| Formula | Space group | Case | Method | Remark | Result |
|---|---|---|---|---|---|
| Ge1 Se1 Sn2 Te2 | P3m1 | - | DFT-PBEsol | without LO-TO splitting | highest optical phonon frequency at Γ 158 cm⁻¹ |
| L10 AgAu | P4/mmm | (101) surface, 9.6 Å film | DFT-PBE | - | E_vac − EF 4.8 eV |
| C1 Sc2 Se1 | R-3m | (11-20) surface, 5.3 Å slab | DFT-PBEsol | doubtful: it includes the strain energy of another functional's geometry | surface energy per unit area 1.8 J m⁻² |
| S1 Se1 Ti1 | P63mc | nanosheet, N = 3 layers | PBE+D3(BJ) | - | mean nearest-neighbor separation 2.454 Å; z_max − z_min of the atomic positions 14.87 Å; average spacing between adjacent layers 5.936 Å |
| As1 I6 Sb1 | R3 | - | PET-OMAD-S+D3(BJ) (machine-learned potential) | - | ΔEf -0.6 eV atom⁻¹ |
| Al3 Ga1 P1 Sb3 | Cm | (0 1 0) surface, 8.5 Å slab | PW91 | - | calculated minimum direct band gap 1.157 eV |
| F6 Hf1 Li2 | P-31m | (11-20) surface, 5.0 Å slab | WC | - | electron affinity (EA) 1.7 eV |
| rock-salt HfN | Fm-3m | - | AM05 | - | near-Fermi-level density of states (DOS, window half-width ≈ 0.2 eV) 0.300 states/eV per atom; Fermi velocity averaged over the Fermi surface 11.12 10⁵ m/s |
| wurtzite AlN | P63mc | neutral N interstitial, 48-atom cell, Al-rich | DFT-PBEsol | - | energy of formation 7.6 eV |
| Mg2SSe | R3m | (11-20) surface, 18.2 Å film | PW91 | doubtful: it includes the strain energy of another functional's geometry | surface energy per unit area 0.5 J m⁻² |
| Al1 Ga1 Mg1 O4 | R3m | neutral Mg-on-Al antisite defect, 28-atom host supercell, chemical potentials taken from the elemental phases | SevenNet-0 (machine-learned potential) | - | energy of formation 1.7 eV |
| SnSeS | P1 | sheet, 2 layers | PET-OMAD-S+D3(BJ) (machine-learned potential) | - | cleavage energy Ecl 0.6 J m⁻² |
| C2 Ge2 Mg2 S1 Se1 | Fmm2 | - | PET-MAD-S 1.6 (machine-learned potential) | - | polycrystalline shear modulus in the Voigt-Reuss-Hill approximation 45.46 GPa; Young's modulus (Voigt–Reuss–Hill average) 115.8 GPa; highest Γ-point phonon frequency of the simulation cell 704.0 cm⁻¹; mixing energy relative to MgGeCS and MgGeCSe in the Pmm2 structure 3.571 meV atom⁻¹; Poisson's ratio from the Hill-averaged bulk and shear moduli 0.274; polycrystalline longitudinal sound velocity 6.108 km s⁻¹ |
| Mo1 S4 Zr1 | P-6m2 | - | GFN1-xTB (tight binding) | doubtful: it relaxed to a cell whose proportions differ from the given one's by over 8% | near-Fermi-level density of states (DOS, window half-width ≈ 0.4 eV) 0.203 states/eV per atom; polycrystalline shear modulus in the Voigt-Reuss-Hill approximation 20.17 GPa; Young's modulus (Voigt–Reuss–Hill average) 53.72 GPa; c11 128.0 GPa; c12 54.68 GPa; c13 17.07 GPa |
| Ge4 Hf1 Si4 Ti2 Zr1 | C222 | - | DFT (LDA) | doubtful: it includes the strain energy of another functional's geometry | mixing energy relative to ZrTiGe2Si2 and HfTiGe2Si2 in the F222 structure 0.110 meV atom⁻¹ |
| C1 Hf1 N1 Zr1 | R3m | neutral Zr monovacancy, 28-atom host supercell, chemical potentials taken from the elemental phases | PET-OMat-S (machine-learned potential) | - | energy of formation 5.0 eV |